Calculated properties

The reaction [C4H9S]* + Ru(C6H6)(chd) → [C4H9S]Ru(C6H6)* + chd (Ru(C6H6)(chd) = (benzene)(1,3-cyclohexadiene)ruthenium) at a full inhibitor layer of butanethiol (bound by BuSH → C4H9S* + ½ H2; 5.6 per nm²), less one molecule per cell, on clean TiN(100) surface (1.78 nm² cell, gas at 10 Pa) was studied in transition-state theory on optB88-vdW//r2SCAN+rVV10 (remark: not checked against measurements; a higher saddle may lie on the way; from a constrained structure, not a true saddle; the reference layer relaxed to a lower form; with estimated vibrations), where its base-10 logarithm of the per-site net rate in s⁻¹ at 150 °C, assuming no competing reactions equals -42.0, its base-10 logarithm of the per-site net rate in s⁻¹ at 250 °C, assuming no competing reactions equals -34.2 and its base-10 logarithm of the per-site net rate in s⁻¹ at 350 °C, assuming no competing reactions equals -28.8.

the Ru-rich antiphase domain boundary on (1 1 1), displacement 1/2[1 -1 1], in CsCl-type RuAl was studied in r²SCAN (remark: not checked against measurements), where its antiphase boundary (APB) energy in equilibrium with elemental Al equals 2.188 J/m^2.

A surface Al atom (bonded to 3 O, and to N of the adsorbate; 0.3 Å above the adsorbate-free surface's top heavy atom; one of 2 alike) beside intact adsorbed SiMe2(NMe2)2 on bare α-Al2O3(0001) (coverage 0.73 per nm²) was studied in r2SCAN ΔSCF on r2SCAN+rVV10 geometries (remark: its lab check passed, but had no case like this; its calibration, in a metal, may not carry over; at best metastable, as a reacted form is lower), where its aluminum 2p3/2 ionisation energy referred to the adsorbate-free surface's vacuum level after calibration against a single measured line equals 78.29 eV.

Within B3LYP-D4/C-PCM, the first intermediate (INT1) of the Si(OH)3-SnH3 + OH⁻ reaction in water (Si–Sn bond cleavage, cluster model of SiGeSn) (3 further explicit waters, etchant at 1 mol/L, associative path; at this point: adduct) is found to have a length of the Si–Sn bond to the leaving group of 2.624 Å.